DFT results

With DFT-HSE06, we obtain for the (101) Co₂PdTi₂ surface (#127) (slab thickness = 5.3 Å) a near-Fermi-level density of states (DOS, window half-width ≈ 0.2 eV) of 0.463 states/eV per atom.

Calculations on PdPtSeTe₃ (#156) with DFT-r2SCAN yield a near-Fermi-level density of states (DOS, window half-width ≈ 0.2 eV) of 0.469 states/eV per atom.

With DFT-HSE06, we obtain for RuVW (#129) a near-Fermi-level density of states (DOS, window half-width ≈ 0.2 eV) of 0.401 states/eV per atom.

With DFT-HSE06, we obtain for Au₃Yb (#59) (remark: doubtful) a near-Fermi-level density of states (DOS, window half-width ≈ 0.2 eV) of 0.345 states/eV per atom.